{"formula": "MgCdTe2", "sg": "Pmc21", "case": "Zn substituting for Mg, 1 in 8", "xc": "r2SCAN", "calculated widest gap in the density of states around EF [eV]": 1.978, "calculated energy gap between occupied and unoccupied states [eV]": 1.978}
{"formula": "GeSi₁₀Sn", "sg": "P3m1", "case": "neutral Ge_Si center (site 5 of 10), 48-atom host supercell", "xc": "HSE06", "calculated widest gap in the density of states around EF [eV]": 0.484, "calculated energy gap between occupied and unoccupied states [eV]": 0.484}
{"formula": "S₃Zr", "sg": "P2₁/m", "xc": "HSE06+D3(BJ)", "calculated widest gap in the density of states around EF [eV]": 1.879, "calculated energy gap between occupied and unoccupied states [eV]": 1.879, "expt.": "optical gap = 2.17 eV (monoclinic, single crystal, optical transmission)"}
{"formula": "PtS2", "case": "sheet", "xc": "r2SCAN", "calculated widest gap in the density of states around EF [eV]": 2.039, "calculated energy gap between occupied and unoccupied states [eV]": 2.039}